Formula	System	Method	Shortest Al–W distance between the molecule and the surface (Al in the molecule, W in the surface) [Å]	z-position of the precursor Al relative to the top heavy atom of the undisturbed layer [Å]	net molecular charge in the adsorbed state (Bader partitioning) [e]
clean (110) facet of W	isopropoxodimethylaluminium adsorbed on a full inhibitor layer of aniline (bound by aniline → C6H6N* + ½ H2; 2.7 per nm²), less one molecule per cell,, 1.48 nm² cell	r²SCAN+rVV10	2.76	-0.2	-0.10